Computed values

Formula, Case, Method, Remark, Result
Zn2SnO4 (P4122) with Sb/(Sb+Zn) = 3.12% (7.7×10²⁰ cm⁻³), "dopants: neutral and periodic, site neighbors: 4 O, lattice: undoped r2SCAN, site symmetry: 2, SOC: off", LAK on r²SCAN geometries, not checked against measurements; the Fermi level is uncertain, Fermi level above the conduction band edge 0.735 eV
amorphous In-Ga oxide (In:Ga = 1:5), "O atom (neighbours Ga at 1.80 Å (which has 4 O), Ga at 1.83 Å (4 O), Ga at 2.00 Å (5 O)), defect-free, quenched sample 7, 1 eV broadening, energy scale calibrated to ZnO's measured peak", r²SCAN with a full core hole, such values missed their lab check; a learned potential made the glass, onset of the O K-edge absorption (where the cross-section reaches 0.25 Mb) 532.94 eV; centroid of the O K-edge absorption (over 528 to 548 eV) 539.07 eV; peak energy of the O K-edge absorption (1st of 3 peaks) 534.7 eV; peak energy of the O K-edge absorption (2nd of 3 peaks) 539.2 eV; peak energy of the O K-edge absorption (3rd of 3 peaks) 544.3 eV